Computed values

Crystal, Symmetry, Theory, Result
HfTaPb5Te, P4/nmm, PBEsol, smallest principal plasma frequency 1.95 eV; ωp (maximum over directions) 5.66 eV; rms group velocity of electrons at the Fermi energy 6.37 10⁵ m/s; ρ × λ 15.5 10⁻¹⁶ Ω m²; product of bulk resistivity and mean free path along the most favourable axis 11.2 10⁻¹⁶ Ω m²; ρ × λ (worst-case axis) 68.4 10⁻¹⁶ Ω m²
ScCu2Si2, "I4/mmm, no. 139", r2SCAN+rVV10, smallest principal plasma frequency 4.20 eV; ωp (maximum over directions) 4.74 eV; rms group velocity of electrons at the Fermi energy 7.60 10⁵ m/s; ρ × λ 18.4 10⁻¹⁶ Ω m²; product of bulk resistivity and mean free path along the most favourable axis 18.3 10⁻¹⁶ Ω m²; ρ × λ (worst-case axis) 18.6 10⁻¹⁶ Ω m²
YRh2Si2, I4/mmm, r2SCAN, smallest principal plasma frequency 3.76 eV; ωp (maximum over directions) 5.28 eV; rms group velocity of electrons at the Fermi energy 5.09 10⁵ m/s; ρ × λ 15.3 10⁻¹⁶ Ω m²; product of bulk resistivity and mean free path along the most favourable axis 10.9 10⁻¹⁶ Ω m²; ρ × λ (worst-case axis) 19.0 10⁻¹⁶ Ω m²
Pa14Ni8Cu42Al, "P-6, no. 174", r2SCAN, smallest principal plasma frequency 0.90 eV; ωp (maximum over directions) 1.09 eV; ρ × λ 56.6 10⁻¹⁶ Ω m²; product of bulk resistivity and mean free path along the most favourable axis 45.6 10⁻¹⁶ Ω m²; ρ × λ (worst-case axis) 64.4 10⁻¹⁶ Ω m²; rms group velocity of electrons at the Fermi energy 0.98 10⁵ m/s
YAlC, "Cmcm, no. 63", r2SCAN, smallest principal plasma frequency 2.32 eV; ωp (maximum over directions) 3.35 eV; rms group velocity of electrons at the Fermi energy 6.29 10⁵ m/s; ρ × λ 42.4 10⁻¹⁶ Ω m²; product of bulk resistivity and mean free path along the most favourable axis 30.3 10⁻¹⁶ Ω m²; ρ × λ (worst-case axis) 55.5 10⁻¹⁶ Ω m²
HfZrPdN, Cmcm, r2SCAN, smallest principal plasma frequency 3.27 eV; ωp (maximum over directions) 4.49 eV; ρ × λ 12.4 10⁻¹⁶ Ω m²; product of bulk resistivity and mean free path along the most favourable axis 9.7 10⁻¹⁶ Ω m²; ρ × λ (worst-case axis) 15.1 10⁻¹⁶ Ω m²; rms group velocity of electrons at the Fermi energy 3.18 10⁵ m/s
RuGaAl, "P4/mmm, no. 123", r2SCAN+rVV10, smallest principal plasma frequency 1.35 eV; ωp (maximum over directions) 1.82 eV; rms group velocity of electrons at the Fermi energy 2.56 10⁵ m/s; ρ × λ 64.5 10⁻¹⁶ Ω m²; product of bulk resistivity and mean free path along the most favourable axis 47.1 10⁻¹⁶ Ω m²; ρ × λ (worst-case axis) 79.2 10⁻¹⁶ Ω m²
Ti2NbAu, "P42/mmc, no. 131", r2SCAN+rVV10, smallest principal plasma frequency 2.67 eV; ωp (maximum over directions) 3.31 eV; rms group velocity of electrons at the Fermi energy 3.13 10⁵ m/s; ρ × λ 17.3 10⁻¹⁶ Ω m²; product of bulk resistivity and mean free path along the most favourable axis 15.5 10⁻¹⁶ Ω m²; ρ × λ (worst-case axis) 22.3 10⁻¹⁶ Ω m²
NaAu5Cd4, P4/mmm, r2SCAN+rVV10, smallest principal plasma frequency 5.54 eV; ωp (maximum over directions) 8.20 eV; rms group velocity of electrons at the Fermi energy 12.28 10⁵ m/s; ρ × λ 11.4 10⁻¹⁶ Ω m²; product of bulk resistivity and mean free path along the most favourable axis 9.5 10⁻¹⁶ Ω m²; ρ × λ (worst-case axis) 19.5 10⁻¹⁶ Ω m²
L12 Ni3Sn, "Pm-3m, no. 221", PBE, smallest principal plasma frequency 1.56 eV; ωp (maximum over directions) 1.56 eV; rms group velocity of electrons at the Fermi energy 1.42 10⁵ m/s; ρ × λ 34.6 10⁻¹⁶ Ω m²; product of bulk resistivity and mean free path along the most favourable axis 34.6 10⁻¹⁶ Ω m²; ρ × λ (worst-case axis) 34.6 10⁻¹⁶ Ω m²
CoNiP, "P4/nmm, no. 129", r2SCAN, smallest principal plasma frequency 2.58 eV; ωp (maximum over directions) 3.00 eV; rms group velocity of electrons at the Fermi energy 3.68 10⁵ m/s; ρ × λ 23.7 10⁻¹⁶ Ω m²; product of bulk resistivity and mean free path along the most favourable axis 20.7 10⁻¹⁶ Ω m²; ρ × λ (worst-case axis) 33.3 10⁻¹⁶ Ω m²
Ni2Po2Br, "R-3m, no. 166", r2SCAN, smallest principal plasma frequency 1.32 eV; ωp (maximum over directions) 4.20 eV; rms group velocity of electrons at the Fermi energy 5.14 10⁵ m/s; ρ × λ 20.9 10⁻¹⁶ Ω m²; product of bulk resistivity and mean free path along the most favourable axis 14.7 10⁻¹⁶ Ω m²; ρ × λ (worst-case axis) 132.4 10⁻¹⁶ Ω m²